Calculated properties

r²SCAN run on Ir2ReO6 [P42/mnm] finished: maximum spin polarization of the current over all directions = 0.0 %, max. AM spin splitting = 0.00 eV, average AM spin splitting = 0.000 eV
r2SCAN+U run on Ag2Mn3Cl8 [R-3m] finished: maximum spin polarization of the current over all directions = 0.0 %, max. AM spin splitting = 0.00 eV, average AM spin splitting = 0.000 eV
r²SCAN run on Y2Mo2O7 [Fd-3m] finished: maximum spin polarization of the current over all directions = 0.0 %, max. AM spin splitting = 0.00 eV, average AM spin splitting = 0.000 eV, stabilization energy of the best altermagnetic state over the best non-altermagnetic state = -144.9 meV per magnetic atom
r²SCAN run on BaMn2O3 [Immm] finished: maximum spin polarization of the current over all directions = 0.0 %, max. AM spin splitting = 0.00 eV, average AM spin splitting = 0.000 eV
r2SCAN+U run on MnPtO4 [Fdd2] finished: maximum spin polarization of the current over all directions = 0.0 %, max. AM spin splitting = 0.00 eV, average AM spin splitting = 0.000 eV, stabilization energy of the best altermagnetic state over the best non-altermagnetic state = -0.6 meV per magnetic atom
r2SCAN+U run on columbite NiNb2O6 finished: maximum spin polarization of the current over all directions = 0.0 %, max. AM spin splitting = 0.00 eV, average AM spin splitting = 0.000 eV, stabilization energy of the best altermagnetic state over the best non-altermagnetic state = 0.0 meV per magnetic atom
r2SCAN+U+rVV10 run on LiFe2Br6 [Pnnm] finished: maximum spin polarization of the current over all directions = 0.0 %, max. AM spin splitting = 0.00 eV, average AM spin splitting = 0.000 eV, stabilization energy of the best altermagnetic state over the best non-altermagnetic state = -0.6 meV per magnetic atom
r2SCAN+rVV10 run on KOsF6 [R-3] finished: maximum spin polarization of the current over all directions = 0.0 %, max. AM spin splitting = 0.00 eV, average AM spin splitting = 0.000 eV
r2SCAN+rVV10 run on TlCuFe2S4 [P4122] finished: maximum spin polarization of the current over all directions = 0.0 %, max. AM spin splitting = 0.00 eV, average AM spin splitting = 0.000 eV, stabilization energy of the best altermagnetic state over the best non-altermagnetic state = -0.3 meV per magnetic atom
r2SCAN+U run on MnCrCl4 [P21212] finished: maximum spin polarization of the current over all directions = 0.0 %, max. AM spin splitting = 0.00 eV, average AM spin splitting = 0.000 eV, stabilization energy of the best altermagnetic state over the best non-altermagnetic state = -6.8 meV per magnetic atom
r2SCAN+U run on NaCr2O5 [C2/c] finished: maximum spin polarization of the current over all directions = 0.0 %, max. AM spin splitting = 0.00 eV, average AM spin splitting = 0.000 eV, stabilization energy of the best altermagnetic state over the best non-altermagnetic state = -162.4 meV per magnetic atom
r²SCAN run on CaFeN2 [I-42d] finished: maximum spin polarization of the current over all directions = 0.0 %, max. AM spin splitting = 0.22 eV, average AM spin splitting = 0.039 eV, stabilization energy of the best altermagnetic state over the best non-altermagnetic state = 194.8 meV per magnetic atom
r2SCAN+U run on Pr2NiZrO6 [P21/c] finished: maximum spin polarization of the current over all directions = 0.0 %, max. AM spin splitting = 0.00 eV, average AM spin splitting = 0.000 eV, stabilization energy of the best altermagnetic state over the best non-altermagnetic state = -3.3 meV per magnetic atom
r2SCAN+U run on CrMoO4 [I41md] finished: maximum spin polarization of the current over all directions = 0.0 %, max. AM spin splitting = 0.00 eV, average AM spin splitting = 0.000 eV, stabilization energy of the best altermagnetic state over the best non-altermagnetic state = -37.6 meV per magnetic atom
r²SCAN run on CaAlIrO5 [C2/c] finished: maximum spin polarization of the current over all directions = 0.0 %, max. AM spin splitting = 0.00 eV, average AM spin splitting = 0.000 eV, stabilization energy of the best altermagnetic state over the best non-altermagnetic state = -5.7 meV per magnetic atom
r²SCAN run on SrCuFeF7 [C2/c] finished: maximum spin polarization of the current over all directions = 0.0 %, max. AM spin splitting = 0.00 eV, average AM spin splitting = 0.000 eV
r²SCAN run on NaMn2CuAs2 [P4/nmm] finished: maximum spin polarization of the current over all directions = 0.0 %, max. AM spin splitting = 0.00 eV, average AM spin splitting = 0.000 eV, stabilization energy of the best altermagnetic state over the best non-altermagnetic state = -0.6 meV per magnetic atom
r2SCAN+U run on MgMo2O4 [Fd-3m] finished: maximum spin polarization of the current over all directions = 0.0 %, max. AM spin splitting = 0.00 eV, average AM spin splitting = 0.000 eV, stabilization energy of the best altermagnetic state over the best non-altermagnetic state = -2.8 meV per magnetic atom
r2SCAN+U run on CoO2 [Pnnm] finished: maximum spin polarization of the current over all directions = 0.0 %, max. AM spin splitting = 0.00 eV, average AM spin splitting = 0.000 eV, stabilization energy of the best altermagnetic state over the best non-altermagnetic state = -104.6 meV per magnetic atom
r2SCAN+U run on FeMoO(PO4) [Imma] finished: maximum spin polarization of the current over all directions = 0.0 %, max. AM spin splitting = 0.00 eV, average AM spin splitting = 0.000 eV, stabilization energy of the best altermagnetic state over the best non-altermagnetic state = -1.2 meV per magnetic atom
r2SCAN+U run on Mn2O3(OH) [P21] finished: maximum spin polarization of the current over all directions = 0.0 %, max. AM spin splitting = 0.00 eV, average AM spin splitting = 0.000 eV, stabilization energy of the best altermagnetic state over the best non-altermagnetic state = -83.1 meV per magnetic atom
r²SCAN run on Mn2TlSbTe [P4/nmm] finished: maximum spin polarization of the current over all directions = 0.0 %, max. AM spin splitting = 0.00 eV, average AM spin splitting = 0.000 eV
r2SCAN+rVV10 run on Ti2ClF5 [Amm2] finished: maximum spin polarization of the current over all directions = 0.0 %, max. AM spin splitting = 0.00 eV, average AM spin splitting = 0.000 eV, stabilization energy of the best altermagnetic state over the best non-altermagnetic state = -4.3 meV per magnetic atom
r2SCAN+rVV10 run on CsMn4As3 [P4/mmm] finished: maximum spin polarization of the current over all directions = 0.0 %, max. AM spin splitting = 0.00 eV, average AM spin splitting = 0.000 eV, stabilization energy of the best altermagnetic state over the best non-altermagnetic state = -6.6 meV per magnetic atom